Formula  Space group  System  Theory  Remark  Result
monoclinic Hf$_{8}$CN$_{5}$  No. 8  neutral vacancy on the Hf sublattice (site 6 of 8), 28-atom cell, chemical potentials of the pure elements  SevenNet-0 (machine-learned potential)  -  formation energy E$_{f}$ 2.70 eV
trigonal TaAlN$_{2}$(11$\bar{2}$0) surface  No. 156  4.7 Å thin film  DFT (PBEsol)  -  WF 3.42 eV
tetragonal Ga$_{6}$AlSn  No. 123  neutral vacancy on the Ga sublattice (next to 4 Al and 8 Ga), calculated in a cell of 32 atoms  DFT (PBEsol)  doubtful  greatest distance moved by any host atom 0.410 Å
tetragonal Ta$_{4}$Ru$_{2}$NiPdSn$_{4}$  No. 82  -  DFT (PBEsol)  -  formation energy from the elements -0.26 eV atom⁻¹
tetragonal Ra$_{2}$MgF$_{6}$  No. 139  neutral vacancy on the Ra sublattice, calculated in a cell of 45 atoms  HSE06 hybrid DFT  -  computed widest gap in the density of states around E$_{F}$ 7.649 eV; computed HOMO-LUMO energy gap ΔE$_{HL}$ 0.000 eV; total spin moment per cell 2 μ_B; maximum site-projected spin moment 0.364 μ_B
orthorhombic Ni$_{8}$Zn$_{5}$HgGe$_{2}$  No. 65  -  r2SCAN meta-GGA  doubtful: the cell and its end members may not have kept one structure  ΔE$_{mix}$ vs. I4/mmm Ni$_{4}$Zn$_{3}$Ge and I4/mmm Ni$_{4}$Hg$_{3}$Ge 37.43 meV atom⁻¹
tetragonal HfNiSi$_{2}$  No. 129  Fe incorporated on the Ni sublattice, substitution level 1/8  DFT-LDA  -  density of states within about 0.4 eV of the Fermi energy 0.578 states/eV per atom
CaPtGa2  -  (010) film, about 10 Å thick, with Ba for the outermost Ca  r2SCAN meta-GGA  doubtful  density of states within about 0.2 eV of the Fermi energy 0.436 states/eV per atom
cubic Mn$_{2}$CoGe  No. 216  Ga incorporated on the Co sublattice, substitution level 1/8  r2SCAN+rVV10  -  density of states within about 0.4 eV of the Fermi energy 0.786 states/eV per atom; spin polarization near E$_{F}$ -50.52 %; total spin moment per cell 66.23 μ_B; maximum site-projected spin moment 3.694 μ_B
y-Y$_{2}$Si$_{2}$O$_{7}$  -  S incorporated on the O sublattice (site 5 of 5), substitution level 1/28  HSE06 hybrid DFT  -  computed widest gap in the density of states around E$_{F}$ 6.319 eV; computed HOMO-LUMO energy gap ΔE$_{HL}$ 6.319 eV
monoclinic MnFe$_{2}$Ni$_{3}$  No. 12  -  SOGGA  -  density of states within about 0.2 eV of the Fermi energy 1.160 states/eV per atom; spin polarization near E$_{F}$ -55.25 %; maximum site-projected spin moment 3.119 μ_B
HgZn4STe4  Cm  -  r2SCAN meta-GGA  -  cell volume per atom 28.0 Å^3/atom
L12 PtNi$_{3}$  -  Rh incorporated on the Pt sublattice, substitution level 1/8  MACE-MPA-0 (machine-learned potential)  -  ΔE$_{sub}$ 0.38 eV
trigonal Ba$_{2}$H$_{3}$Br  No. 164  O incorporated on the H sublattice (12-fold site), x_O = 8.33%  HSE06 hybrid DFT  doubtful  computed widest gap in the density of states around E$_{F}$ 3.106 eV; total spin moment per cell 0.500 μ_B; maximum site-projected spin moment 0.125 μ_B
orthorhombic Sn$_{5}$Ge$_{9}$  No. 44  -  vdW-DF3-opt1  -  density of states within about 0.4 eV of the Fermi energy 0.099 states/eV per atom
tetragonal MgSc$_{3}$Ir$_{2}$  No. 123  -  HSE06 hybrid DFT  -  density of states within about 0.2 eV of the Fermi energy 0.293 states/eV per atom